Simulation summary

We ran r²SCAN+D3(BJ) on In2Ga2N3As in #156 (P = 4 GPa) and found that its volume is 15.3 A^3/atom.

When MoRh in #187 is calculated with PET-OMat-S (machine-learned potential), the volume is 14.8 A^3/atom.

We ran PET-OMAD-S+D3(BJ) (machine-learned potential) on AlB3N4 in #25 (P = 4 GPa) and found that its volume is 9.2 A^3/atom.

When Mo3InTe3 in #176 (biaxial ε∥ = +3%, (0001) plane) is calculated with DFT (r2SCAN), the volume is 27.7 A^3/atom.